First-principles data

Within r²SCAN+U, TaFeRa₂O₆ (space group P4/mmm) is found to have a calculated minimum vertical gap between the valence and conduction bands of 1.18 eV.
Within r²SCANh, LiTaO2 (space group P63/mmc) is found to have a calculated minimum vertical gap between the valence and conduction bands of 2.69 eV, a calculated E_g (with SOC) of 2.46 eV, a theoretical density of 9.69 g/cc and a ΔE vs. competing phases of -34 meV/atom.